DFT results

According to a collision-limit estimate on r²SCAN-D4//PBE0-D3(BJ), the gas-phase reaction Mo(NtBu)2H2 → Mo(NtBu)2H + H (remark: not checked against measurements) has a maximum possible log10 k∞ at 200 °C, k∞ in s⁻¹ of -16.0, a maximum possible log10 k∞ at 300 °C, k∞ in s⁻¹ of -10.2 and a maximum possible log10 k∞ at 400 °C, k∞ in s⁻¹ of -6.2.
According to a collision-limit estimate on ωB97M(2)//PBE0-D3(BJ), the gas-phase reaction MoO2Et2 → MoO2Et + Et (remark: not checked against measurements) has a maximum possible log10 k∞ at 200 °C, k∞ in s⁻¹ of -10.0, a maximum possible log10 k∞ at 300 °C, k∞ in s⁻¹ of -4.9 and a maximum possible log10 k∞ at 400 °C, k∞ in s⁻¹ of -1.3.
According to a collision-limit estimate on ωB97M(2)//PBE0-D3(BJ), the gas-phase reaction TaH → Ta + H (remark: not checked against measurements; spin-orbit coupling is treated only roughly; a ground state's spin is unsure) has a maximum possible log10 k∞ at 200 °C, k∞ in s⁻¹ of -9.5, a maximum possible log10 k∞ at 300 °C, k∞ in s⁻¹ of -5.2 and a maximum possible log10 k∞ at 400 °C, k∞ in s⁻¹ of -2.2.
According to a collision-limit estimate on CCSD(T)//PBE0-D3(BJ), the gas-phase reaction Ni(CO)4 → Ni(CO)3 + CO (remark: not checked against measurements; the program warned about an electronic state) has a maximum possible log10 k∞ at 200 °C, k∞ in s⁻¹ of 4.6, a maximum possible log10 k∞ at 300 °C, k∞ in s⁻¹ of 7.0 and a maximum possible log10 k∞ at 400 °C, k∞ in s⁻¹ of 8.6.
According to a collision-limit estimate on CCSD(T)//PBE0-D3(BJ), the gas-phase reaction BH3(OMe2) → BH3 + Me2O (remark: not checked against measurements) has a maximum possible log10 k∞ at 200 °C, k∞ in s⁻¹ of 8.7, a maximum possible log10 k∞ at 300 °C, k∞ in s⁻¹ of 10.2 and a maximum possible log10 k∞ at 400 °C, k∞ in s⁻¹ of 11.2.
According to a collision-limit estimate on r²SCAN-D4//PBE0-D3(BJ), the gas-phase reaction WCl5(OH2) → WCl5 + H2O (remark: not checked against measurements; spin-orbit coupling is treated only roughly) has a maximum possible log10 k∞ at 200 °C, k∞ in s⁻¹ of 9.6, a maximum possible log10 k∞ at 300 °C, k∞ in s⁻¹ of 10.7 and a maximum possible log10 k∞ at 400 °C, k∞ in s⁻¹ of 11.5.
At the a collision-limit estimate on PBE0-D3(BJ) level, the gas-phase reaction Ru(tBu-amd)2(CO)2 → Ru(tBu-amd)2(CO) + CO (tBu-amd: N,N'-di-tert-butylacetamidinato) (remark: not checked against measurements) shows a maximum possible log10 k∞ at 200 °C, k∞ in s⁻¹ of -2.0, a maximum possible log10 k∞ at 300 °C, k∞ in s⁻¹ of 1.6 and a maximum possible log10 k∞ at 400 °C, k∞ in s⁻¹ of 4.2.
At the a collision-limit estimate on ωB97M(2)//PBE0-D3(BJ) level, the gas-phase reaction Ti(NHMe)(OMe)3 → Ti(OMe)3 + NHMe (remark: not checked against measurements) shows a maximum possible log10 k∞ at 200 °C, k∞ in s⁻¹ of -14.2, a maximum possible log10 k∞ at 300 °C, k∞ in s⁻¹ of -8.2 and a maximum possible log10 k∞ at 400 °C, k∞ in s⁻¹ of -3.9.
At the a collision-limit estimate on ωB97M-V//PBE0-D3(BJ) level, the gas-phase reaction Zr(OH)2 → Zr(OH) + OH (remark: not checked against measurements; spin-contaminated; a ground state's spin is unsure) shows a maximum possible log10 k∞ at 200 °C, k∞ in s⁻¹ of -41.1, a maximum possible log10 k∞ at 300 °C, k∞ in s⁻¹ of -30.9 and a maximum possible log10 k∞ at 400 °C, k∞ in s⁻¹ of -23.7.
According to a collision-limit estimate on PBE0-D3(BJ), the gas-phase reaction ZnH(OEt) → Zn(OEt) + H (remark: not checked against measurements) has a maximum possible log10 k∞ at 200 °C, k∞ in s⁻¹ of -19.2, a maximum possible log10 k∞ at 300 °C, k∞ in s⁻¹ of -13.0 and a maximum possible log10 k∞ at 400 °C, k∞ in s⁻¹ of -8.6.
According to a collision-limit estimate on ωB97M(2)//PBE0-D3(BJ), the gas-phase reaction Ni(allyl)(hfac) → Ni(allyl) + hfac (hfac: hexafluoroacetylacetonato) (remark: not checked against measurements) has a maximum possible log10 k∞ at 200 °C, k∞ in s⁻¹ of -37.7, a maximum possible log10 k∞ at 300 °C, k∞ in s⁻¹ of -27.4 and a maximum possible log10 k∞ at 400 °C, k∞ in s⁻¹ of -20.1.
According to a collision-limit estimate on r²SCAN-D4//PBE0-D3(BJ), the gas-phase reaction Si(iBu)4 → Si(iBu)3 + iBu (remark: not checked against measurements) has a maximum possible log10 k∞ at 200 °C, k∞ in s⁻¹ of -14.4, a maximum possible log10 k∞ at 300 °C, k∞ in s⁻¹ of -8.0 and a maximum possible log10 k∞ at 400 °C, k∞ in s⁻¹ of -3.6.
According to a collision-limit estimate on r²SCAN-D4//PBE0-D3(BJ), the gas-phase reaction SnBr4 → SnBr3 + Br (remark: not checked against measurements) has a maximum possible log10 k∞ at 200 °C, k∞ in s⁻¹ of -13.1, a maximum possible log10 k∞ at 300 °C, k∞ in s⁻¹ of -7.7 and a maximum possible log10 k∞ at 400 °C, k∞ in s⁻¹ of -4.0.
According to a collision-limit estimate on ωB97M-V//PBE0-D3(BJ), the gas-phase reaction NiCl2(OMe2) → NiCl2 + Me2O (remark: not checked against measurements) has a maximum possible log10 k∞ at 200 °C, k∞ in s⁻¹ of 6.8, a maximum possible log10 k∞ at 300 °C, k∞ in s⁻¹ of 8.5 and a maximum possible log10 k∞ at 400 °C, k∞ in s⁻¹ of 9.7.
At the a collision-limit estimate on ωB97M-V//PBE0-D3(BJ) level, the gas-phase reaction SiMe → Si + Me (remark: not checked against measurements) shows a maximum possible log10 k∞ at 200 °C, k∞ in s⁻¹ of -16.9, a maximum possible log10 k∞ at 300 °C, k∞ in s⁻¹ of -11.1 and a maximum possible log10 k∞ at 400 °C, k∞ in s⁻¹ of -7.1.
At the a collision-limit estimate on ωB97M(2)//PBE0-D3(BJ) level, the gas-phase reaction La(C5Me5)3 → La(C5Me5)2 + C5Me5 (remark: not checked against measurements; the functionals disagree widely) shows a maximum possible log10 k∞ at 200 °C, k∞ in s⁻¹ of -9.4, a maximum possible log10 k∞ at 300 °C, k∞ in s⁻¹ of -3.7 and a maximum possible log10 k∞ at 400 °C, k∞ in s⁻¹ of 0.4.
At the a collision-limit estimate on PBE0-D3(BJ) level, the gas-phase reaction Zr(tBu)Cl3 → ZrCl3 + tBu (remark: not checked against measurements) shows a maximum possible log10 k∞ at 200 °C, k∞ in s⁻¹ of -7.4, a maximum possible log10 k∞ at 300 °C, k∞ in s⁻¹ of -2.7 and a maximum possible log10 k∞ at 400 °C, k∞ in s⁻¹ of 0.6.
At the a collision-limit estimate on r²SCAN-D4//PBE0-D3(BJ) level, the gas-phase reaction Ga(iPr-fmd) → Ga + iPr-fmd (iPr-fmd: N,N'-diisopropylformamidinato) (remark: not checked against measurements) shows a maximum possible log10 k∞ at 200 °C, k∞ in s⁻¹ of -20.7, a maximum possible log10 k∞ at 300 °C, k∞ in s⁻¹ of -14.1 and a maximum possible log10 k∞ at 400 °C, k∞ in s⁻¹ of -9.4.
According to a collision-limit estimate on ωB97M(2)//PBE0-D3(BJ), the gas-phase reaction Mo(NtBu)2(StBu)2 → Mo(NtBu)2(StBu) + StBu (remark: not checked against measurements) has a maximum possible log10 k∞ at 200 °C, k∞ in s⁻¹ of -17.2, a maximum possible log10 k∞ at 300 °C, k∞ in s⁻¹ of -10.5 and a maximum possible log10 k∞ at 400 °C, k∞ in s⁻¹ of -5.8.
At the a collision-limit estimate on CCSD(T)//PBE0-D3(BJ) level, the gas-phase reaction AsH2Br → AsH2 + Br (remark: not checked against measurements) shows a maximum possible log10 k∞ at 200 °C, k∞ in s⁻¹ of -11.4, a maximum possible log10 k∞ at 300 °C, k∞ in s⁻¹ of -6.7 and a maximum possible log10 k∞ at 400 °C, k∞ in s⁻¹ of -3.3.
At the a collision-limit estimate on ωB97M-V//PBE0-D3(BJ) level, the gas-phase reaction CoCp(CO)(thf) → CoCp(CO) + THF (thf: tetrahydrofuran) (remark: not checked against measurements; a ground state's spin is unsure) shows a maximum possible log10 k∞ at 200 °C, k∞ in s⁻¹ of 12.9.
According to a collision-limit estimate on ωB97M-V//PBE0-D3(BJ), the gas-phase reaction SnCpMe3 → SnMe3 + Cp (remark: not checked against measurements) has a maximum possible log10 k∞ at 200 °C, k∞ in s⁻¹ of -7.3, a maximum possible log10 k∞ at 300 °C, k∞ in s⁻¹ of -2.6 and a maximum possible log10 k∞ at 400 °C, k∞ in s⁻¹ of 0.6.
At the a collision-limit estimate on ωB97M-V//PBE0-D3(BJ) level, the gas-phase reaction ReI3 → ReI2 + I (remark: not checked against measurements) shows a maximum possible log10 k∞ at 200 °C, k∞ in s⁻¹ of -5.4, a maximum possible log10 k∞ at 300 °C, k∞ in s⁻¹ of -1.8 and a maximum possible log10 k∞ at 400 °C, k∞ in s⁻¹ of 0.8.
At the a collision-limit estimate on ωB97M-V//PBE0-D3(BJ) level, the gas-phase reaction InH2(SiH3) → InH2 + SiH3 (remark: not checked against measurements) shows a maximum possible log10 k∞ at 200 °C, k∞ in s⁻¹ of -13.0, a maximum possible log10 k∞ at 300 °C, k∞ in s⁻¹ of -7.9 and a maximum possible log10 k∞ at 400 °C, k∞ in s⁻¹ of -4.4.
At the a collision-limit estimate on CCSD(T)//PBE0-D3(BJ) level, the gas-phase reaction GaMe2(SiCl3) → GaMe2 + SiCl3 (remark: not checked against measurements) shows a maximum possible log10 k∞ at 200 °C, k∞ in s⁻¹ of -15.7, a maximum possible log10 k∞ at 300 °C, k∞ in s⁻¹ of -9.8 and a maximum possible log10 k∞ at 400 °C, k∞ in s⁻¹ of -5.6.
At the a collision-limit estimate on r²SCAN-D4//PBE0-D3(BJ) level, the gas-phase reaction SbH2I → SbH2 + I (remark: not checked against measurements) shows a maximum possible log10 k∞ at 200 °C, k∞ in s⁻¹ of -6.8, a maximum possible log10 k∞ at 300 °C, k∞ in s⁻¹ of -2.9 and a maximum possible log10 k∞ at 400 °C, k∞ in s⁻¹ of -0.1.
At the a collision-limit estimate on PBE0-D3(BJ) level, the gas-phase reaction Ru(CO)4(OH2) → Ru(CO)3(OH2) + CO (remark: not checked against measurements) shows a maximum possible log10 k∞ at 200 °C, k∞ in s⁻¹ of 5.3, a maximum possible log10 k∞ at 300 °C, k∞ in s⁻¹ of 7.5 and a maximum possible log10 k∞ at 400 °C, k∞ in s⁻¹ of 9.0.
At the a collision-limit estimate on PBE0-D3(BJ) level, the gas-phase reaction W(CO)5(SMe2) → W(CO)4(SMe2) + CO (remark: not checked against measurements) shows a maximum possible log10 k∞ at 200 °C, k∞ in s⁻¹ of -2.3, a maximum possible log10 k∞ at 300 °C, k∞ in s⁻¹ of 1.2 and a maximum possible log10 k∞ at 400 °C, k∞ in s⁻¹ of 3.7.
At the a collision-limit estimate on ωB97M(2)//PBE0-D3(BJ) level, the gas-phase reaction RuF4 → RuF3 + F (remark: not checked against measurements) shows a maximum possible log10 k∞ at 200 °C, k∞ in s⁻¹ of -19.7, a maximum possible log10 k∞ at 300 °C, k∞ in s⁻¹ of -13.2 and a maximum possible log10 k∞ at 400 °C, k∞ in s⁻¹ of -8.7.
At the a collision-limit estimate on r²SCAN-D4//PBE0-D3(BJ) level, the gas-phase reaction ReBr(CO)5 → ReBr(CO)4 + CO (remark: not checked against measurements) shows a maximum possible log10 k∞ at 200 °C, k∞ in s⁻¹ of 3.3, a maximum possible log10 k∞ at 300 °C, k∞ in s⁻¹ of 5.9 and a maximum possible log10 k∞ at 400 °C, k∞ in s⁻¹ of 7.8.
According to a collision-limit estimate on ωB97M(2)//PBE0-D3(BJ), the gas-phase reaction [W(OMe)5]2 → 2 W(OMe)5 (remark: not checked against measurements; a ground state's spin is unsure) has a maximum possible log10 k∞ at 200 °C, k∞ in s⁻¹ of 3.2, a maximum possible log10 k∞ at 300 °C, k∞ in s⁻¹ of 6.4 and a maximum possible log10 k∞ at 400 °C, k∞ in s⁻¹ of 8.6.
According to a collision-limit estimate on r²SCAN-D4//PBE0-D3(BJ), the gas-phase reaction GaH2I → GaHI + H (remark: not checked against measurements) has a maximum possible log10 k∞ at 200 °C, k∞ in s⁻¹ of -17.2, a maximum possible log10 k∞ at 300 °C, k∞ in s⁻¹ of -11.3 and a maximum possible log10 k∞ at 400 °C, k∞ in s⁻¹ of -7.1.